Compound  Symmetry  Case  Method  Result
Y<sub>2</sub>SO<sub>6</sub>  I-42m  -  AM05  harmonic average of the effective mass of holes over crystal directions 2.411 m0
NaIn3P2Te2  P-4m2  on the lattice of AgIn3P2Te2  DFT-PBEsol  calculated energy band gap 0.71 eV
V<sub>5</sub>Al<sub>4</sub>  I4/mmm  +0.5% (110) biaxial strain  DFT-r2SCAN  lattice constant a 8.676 Å; c-axis length 3.393 Å; ρ<sub>calc</sub> 4.716 g cm⁻³; ⟨d<sub>NN</sub>⟩ 2.597 Å; shortest V–neighbor distance in the first coordination shell 2.567 Å; maximum distance from V to its first-shell neighbors 2.974 Å
Cs<sub>2</sub>H<sub>2</sub>Te  C2/c  +2% (010) biaxial strain  DD-r2SCANH  calculated energy band gap 4.64 eV